Calculated properties

Formula, System, Method, Remark, Result
a-SiO₂ slab with 4.1 surface OH per nm², "reaction O-H* + ZnEt2 → O-ZnEt* + C2H6 (ZnEt2 = diethylzinc) at a full inhibitor layer of (dimethylamino)trimethylsilane (bound by SiMe3(NMe2) + H* → SiC3H9* + C2H7N; 2.8 per nm²), A = 1.45 nm², P = 10 Pa", transition-state theory on HSE06-D3(BJ)//r2SCAN+rVV10, not checked against measurements; one patch of a glass that a learned potential made; the slab has a lower form; with estimated vibrations, "activation energy of the reaction from the adsorbed state, from the local Arrhenius slope at 250 °C 1.05 eV; log10 of the rate constant from the adsorbed state in s⁻¹ at 250 °C 1.2; log kb (base 10, backward reaction, s⁻¹) at 250 °C -5.3; log10 of the reactive sticking coefficient at 250 °C -11.2"
amorphous Si3N4 with 4.3 NH2 and 4.3 NH per nm², "reaction NH2* + triazole → C2H2N3* + NH3 (triazole = 1,2,4-triazole), 1.16 nm² cell, gas at 10 Pa", transition-state theory on HSE06-D3(BJ)//r2SCAN+rVV10, r2SCAN+rVV10 missed its lab check on sticking probabilities; a lower path may exist; its edge-sharing tetrahedra may be unusually reactive; one patch of a glass that a learned potential made; the slab has a lower form, "activation energy of the reaction from the adsorbed state, from the local Arrhenius slope at 250 °C 1.45 eV; log10 of the rate constant from the adsorbed state in s⁻¹ at 250 °C -1.6; log kb (base 10, backward reaction, s⁻¹) at 250 °C 0.1; log10 of the reactive sticking coefficient at 250 °C -8.9"
pristine Ru(0001), "reaction Hf(OtBu)4 → C16H35HfO4* + H* (by C-H scission; Hf(OtBu)4 = tetrakis(tert-butoxo)hafnium) at a full inhibitor layer of (dimethylamino)trimethylsilane (bound by SiMe3(NMe2) → SiC5H14N* + ½ H2; 1.9 per nm²), A = 1.57 nm², P = 10 Pa", transition-state theory on rev-vdW-DF2//r2SCAN+rVV10, "not checked against measurements; an unconfirmed saddle; the inhibitors move aside, over an unknown barrier; with estimated vibrations", "activation energy of the reaction from the adsorbed state, from the local Arrhenius slope at 250 °C 0.61 eV; log10 of the rate constant from the adsorbed state in s⁻¹ at 250 °C 5.5; log kb (base 10, backward reaction, s⁻¹) at 250 °C 4.9; log10 of the reactive sticking coefficient at 250 °C -15.2"
pristine W(110), "reaction MoCl5 → MoCl4* + Cl* at a full inhibitor layer of 1,3-diisopropylimidazol-2-ylidene (bound by IiPr → C9H15N2* + ½ H2; 1.3 per nm²), A = 1.48 nm², P = 10 Pa", transition-state theory on r2SCAN+rVV10, "not checked against measurements; an unconfirmed saddle; the inhibitors move aside, over an unknown barrier; with estimated vibrations", "activation energy of the reaction from the adsorbed state, from the local Arrhenius slope at 400 °C 0.16 eV; log10 of the first-order pre-exponential factor for reaction of the adsorbed species in s⁻¹ at 400 °C 13.2; log10 of the rate constant from the adsorbed state in s⁻¹ at 400 °C 12.0; log10 of the reactive sticking coefficient at 400 °C 0.0"
a-Al₂O₃ slab with 7.2 surface OH per nm², "reaction [C5H7O2]* + Mo(PhEt)2 → [C5H7O2]Mo(PhEt)* + PhEt (Mo(PhEt)2 = bis(ethylbenzene)molybdenum) at a full inhibitor layer of acetylacetone (enol) (bound by Hacac + OH* → C5H7O2* + H2O; 3.6 per nm²), less one molecule per cell,, A = 1.11 nm², P = 10 Pa", transition-state theory on optB88-vdW//r2SCAN+rVV10, "not checked against measurements; a lower path may exist; crowded by its periodic images; from a constrained structure, not a true saddle; one patch of a glass that a learned potential made; the slab has a lower form; with estimated vibrations", "activation energy of the reaction from the adsorbed state, from the local Arrhenius slope at 250 °C 2.80 eV; log10 of the rate constant from the adsorbed state in s⁻¹ at 250 °C -14.7"
pristine Cu(111), "reaction [C5HF6O2]* + HfCl4 → Cl* + [C5HF6O2]HfCl3* at a full inhibitor layer of hexafluoroacetylacetone (enol) (bound by Hhfac → C5HO2F6* + ½ H2; 2.7 per nm²), A = 1.48 nm², P = 10 Pa", transition-state theory on optB88-vdW//r2SCAN+rVV10, "not checked against measurements; a higher saddle may lie on the way; from a constrained structure, not a true saddle; the top may be a constrained point on the way into the layer; with estimated vibrations", "activation energy of the reaction from the adsorbed state, from the local Arrhenius slope at 250 °C 0.63 eV; log10 of the rate constant from the adsorbed state in s⁻¹ at 250 °C 7.5; log10 of the reactive sticking coefficient at 250 °C -5.1"